formula; method; remark; decadic logarithm of an upper limit on the reaction rate constant in cm³ per molecule per second at 100 °C in the high-pressure limit; decadic logarithm of an upper limit on the reaction rate constant in cm³ per molecule per second at 200 °C in the high-pressure limit; decadic logarithm of an upper limit on the reaction rate constant in cm³ per molecule per second at 300 °C in the high-pressure limit; decadic logarithm of an upper limit on the reaction rate constant in cm³ per molecule per second at 400 °C in the high-pressure limit
protolytic elimination of HBr from ScBr₂F + HF to form ScBrF₂ in the gas phase; collision-limit rate theory on r2SCAN-D4//ωB97X-D3(BJ); "the same calculation in ωB97M-V missed its lab check on rates; no saddle was found, and the real rate may be far lower"; -9.3; -9.2; -9.2; -9.2